Computed values

According to DFT-PBEsol, AlMo5 (Cmmm) has a bulk elastic modulus of 239 GPa. At the DFT-r2SCAN level, TlCuSe (P63/mmc) shows a bulk elastic modulus of 48 GPa. According to MACE-MPA-0 (machine-learned potential), CsCaSbCl6 (P312) has a bulk elastic modulus of 9 GPa. According to DFT-r2SCAN, YSc4InN6 (P3m1) has a bulk elastic modulus of 199 GPa. According to SevenNet-l3i5 (machine-learned potential), BeMn4Se3Te2 (Imm2) (remark: not the ground state) has a bulk elastic modulus of 52 GPa. According to AM05, PdPb (Cmcm) has a bulk elastic modulus of 91 GPa. According to DFT-r2SCAN, CdFeRh4Al2 (P4/mmm) has a bulk elastic modulus of 200 GPa. According to SevenNet-l3i5 (machine-learned potential), ScPt6Ga (P4/mmm) has a bulk elastic modulus of 200 GPa. At the SevenNet-0 (machine-learned potential) level, WSn2 (Fddd) shows a bulk elastic modulus of 124 GPa. At the SevenNet-0 (machine-learned potential) level, Hf6NO (R-3) shows a bulk elastic modulus of 126 GPa. According to DFT-PBEsol, AgCu2AsSe4 (I-42m) (on the lattice of AgCu2SbSe4) has a bulk elastic modulus of 51 GPa. According to DFT-PBEsol, Mo3B4 (Immm) has a bulk elastic modulus of 326 GPa. According to DFT-PBEsol, Sc6Sn2As (P-62m) has a bulk elastic modulus of 82 GPa. According to DFT-PBEsol, Cu2HgGeS3Se (Cm) has a bulk elastic modulus of 76 GPa. According to HSE12s, CoReAs2 (P63/mmc) (remark: doubtful: it relaxed to a cell whose proportions differ from the given one's by over 8%) has a bulk elastic modulus of 194 GPa. According to HSE06+D3(BJ), NiSe2 (nickel diselenide) (P63mc) has a bulk elastic modulus of 73 GPa. According to DFT-PBEsol, Y2Pd2O5 (P42/m) has a bulk elastic modulus of 159 GPa. According to vdW-DF-cx, CdAg3 (Pm-3m) has a bulk elastic modulus of 104 GPa. According to DFT-r2SCAN, Ca4NiSe6 (R-3c) has a bulk elastic modulus of 33 GPa. At the PET-OMat-S (machine-learned potential) level, zinc-blende InSb (F-43m) shows a bulk elastic modulus of 37 GPa. Experimentally, it has a bulk modulus of 47 GPa (zincblende). According to PET-MAD-S 1.6 (machine-learned potential), InSeS (P21/c) has a bulk elastic modulus of 33 GPa. At the DFT-PBEsol level, LuFe2CoC (P4/mmm) (on the lattice of ScFe2CoC) shows a bulk elastic modulus of 259 GPa. According to PET-OMat-S (machine-learned potential), Ru2PtNiAl4 (P4mm) has a bulk elastic modulus of 181 GPa. According to PET-OMat-S (machine-learned potential), Gd2PtAl4Si2 (I4/mmm) has a bulk elastic modulus of 93 GPa. According to PET-OMAD-S (machine-learned potential), La2CuSn6 (Amm2) has a bulk elastic modulus of 60 GPa. According to DFT-r2SCAN, Ti7Te (Fm-3m) has a bulk elastic modulus of 117 GPa. According to DFT-r2SCAN, V3Ta2Al (P4/mmm) (keeping the V3W2Al lattice) has a bulk elastic modulus of 219 GPa. According to MACE-MPA-0 (machine-learned potential), Ba2Mo2CO5 (P4/mmm) has a bulk elastic modulus of 132 GPa. According to DFT-r2SCAN, Sc4GaC2Bi (P-6m2) has a bulk elastic modulus of 96 GPa. According to MACE-MPA-0 (machine-learned potential), YMnRuGe2 (I-4m2) has a bulk elastic modulus of 123 GPa. At the DFT-PBEsol level, In3BAs2Sb2 (Pmm2) shows a bulk elastic modulus of 57 GPa. According to DFT-PBEsol, Al3MoRu2 (P4/mmm) (keeping the Ti3MoRu2 lattice) has a bulk elastic modulus of 162 GPa.